reaction Ru(C6H6)(chd)* → Ru(cyclo[CCHCHCHCHCH])(chd)* + H* on Ru(0001) precovered with 5.0 O per nm², 1.59 nm² cell, chd: 1,3-cyclohexadiene
functional: optB88-vdW//rev-vdW-DF2
remark: the same calculation in rev-vdW-DF2 missed its lab check on clean surfaces' barriers; any barrier to entering the layer is left out
TS energy vs. gas-phase reactant: -1.01 eV

loss of one H atom from adsorbed Si2H6 to the Mo(110) surface, leaving SiH3SiH2* and H*, at a N(CH3)2 precoverage of 4.5 per nm², slab area 1.12 × 10⁻¹⁴ cm² per cell
functional: optB88-vdW//rev-vdW-DF2
remark: the same calculation in rev-vdW-DF2 missed its lab check on clean surfaces' barriers; the saddle is mainly another motion than the bond's breaking
TS energy vs. gas-phase reactant: 0.51 eV